First-principles data

We ran LDA on substitutional P on the Te site (P_Te) in a sheet of copper monotelluride (25% P substitution) (remark: doubtful) and found that its work function is 4.6 eV.
When the (110) facet of B2 MgSc in Pm-3m, #221 (7.6-Å-thick slab) is calculated with r²SCAN+rVV10, the work function is 4.0 eV.
When the (11-20) facet of tantalum carbide in P63/mmc, #194 (5.6-Å-thick slab) is calculated with PBEsol, the work function is 4.1 eV. Experimentally, TaC (Fm-3m) has a work function of 3.8 eV.
We ran PBEsol on the (001) facet of Ni3Al4 in C2/m, #12 (4.5-Å-thick slab) and found that its work function is 4.5 eV.